First-principles data

MS-PBEl gives La2TiInO6 (R-3) (remark: doubtful: it includes the strain energy of another functional's geometry) an enthalpy of formation of -2.81 eV atom⁻¹.
optB86b-vdW predicts that InGa6Sb5As2 (R3m) (remark: doubtful: it includes the strain energy of another functional's geometry) has an enthalpy of formation of -0.14 eV atom⁻¹.
MACE-MPA-0 (machine-learned potential) predicts that Al3Co4Si4 (I-43m, cubic) has an enthalpy of formation of -0.15 eV atom⁻¹.
rVV10 predicts that Hf2TiSSe5 (Cm) has an enthalpy of formation of -1.27 eV atom⁻¹.
DFT-r2SCAN predicts that Zn2SnSiSb3P (P1, triclinic) has an enthalpy of formation of -0.10 eV atom⁻¹.
MS0 gives ScZr3Ga2 (P-4m2, tetragonal) an enthalpy of formation of -0.43 eV atom⁻¹.
DFT-HSE06 gives Ca2CoO3 (Immm) an enthalpy of formation of -2.41 eV atom⁻¹.
r2SCAN+rVV10 predicts that AgBSe2 (C2/c, monoclinic) (remark: doubtful: it relaxed to a cell whose proportions differ from the given one's by over 8%) has an enthalpy of formation of -0.09 eV atom⁻¹.
r2SCAN+D4 gives Ga2S5 (C2/m) an enthalpy of formation of -0.49 eV atom⁻¹.
DFT-r2SCAN gives SnSiO4 (C2221, orthorhombic) an enthalpy of formation of -2.21 eV atom⁻¹.
DFT-PBEsol gives RbBa2AgBr6 (R3, rhombohedral) an enthalpy of formation of -1.81 eV atom⁻¹.
DFT-HSE06 predicts that Li5Ga4 (P-3m1, trigonal) (remark: doubtful: it includes the strain energy of another functional's geometry) has an enthalpy of formation of -0.36 eV atom⁻¹.
PET-MAD-S 1.6 (machine-learned potential) gives HfTa3Pd2Sb6 (Fmm2, orthorhombic) an enthalpy of formation of -0.24 eV atom⁻¹.
DFT-HSE06 gives CuSiAsS (R3m) (remark: doubtful: it includes the strain energy of another functional's geometry) an enthalpy of formation of -0.38 eV atom⁻¹.
PET-OMat-S (machine-learned potential) predicts that GaAl2PAs2 (Immm) has an enthalpy of formation of -0.16 eV atom⁻¹.
MACE-MPA-0 (machine-learned potential) predicts that Pb3ZnSeTe3 (Cm) has an enthalpy of formation of -0.41 eV atom⁻¹.
DFT-r2SCAN predicts that GaAlSb2 (P21/m, monoclinic) has an enthalpy of formation of -0.12 eV atom⁻¹.
BLYP gives Na2CdI4 (Cmmm, orthorhombic) (remark: doubtful: it includes the strain energy of another functional's geometry) an enthalpy of formation of -1.05 eV atom⁻¹.
DFT-PBEsol predicts that YRu2Ga2B (P4/mmm, tetragonal) has an enthalpy of formation of -0.61 eV atom⁻¹.
DFT-r2SCAN predicts that CaZn2PI3 (Pm) has an enthalpy of formation of -1.00 eV atom⁻¹.
r2SCAN+SOC predicts that SrCa2Au3 (P4/mmm, tetragonal) has an enthalpy of formation of -0.80 eV atom⁻¹.
DFT-PBEsol gives MgLiTe2 (Amm2) an enthalpy of formation of -0.63 eV atom⁻¹.
DFT-HSE06 gives Y2Pt3PdGa2 (P3m1, trigonal) (remark: doubtful: it includes the strain energy of another functional's geometry) an enthalpy of formation of -1.19 eV atom⁻¹.
DFT-PBEsol gives In3GaTe4 (Cmcm, orthorhombic) an enthalpy of formation of -0.25 eV atom⁻¹.